Calculated properties

formula  space group  functional  magnetic moment per atom [μB per atom]
Ag$_3$Au$_2$In  Pmmm  r2SCAN  0.00
BaCd$_2$Sb$_2$  Pnma  HSE06+D3  0.00